Computed values

r²SCAN run on LiBO2 in Cmc21 finished: total magnetic moment per atom = 0.00 μ_B/atom